Computed values

RPBE//rev-vdW-DF2 predicts that the reaction Al(CH3)3* → Al(CH3)2* + CH3* on Al/Co-terminated CoAl(110) precovered with 6.6 Cl per nm² (surface cell area 0.91 nm²) (remark: the saddle has no imaginary mode on a rigid slab; the layer rearranges into a higher form than its reference, and a lower one may exist; DFT didn't follow the whole path; the reactant is unbound in this method, so this means little) has an intrinsic activation energy of the surface step, from the adsorbed reactant of 1.13 eV.
PBEsol on HSE06 geometries gives the P-P pair (P_Si–P_Si) in hafnon (HfSiO4) (defect charge -1, electron spin 1/2, point symmetry ~C1) (remark: this charge is never the stable one) a N↑ − N↓ summed over all Hf atoms of 0.09 electrons, a N↑ − N↓ summed over all O atoms of 0.41 electrons, a N↑ − N↓ summed over all P atoms of 0.47 electrons and a N↑ − N↓ summed over all Si atoms of 0.02 electrons.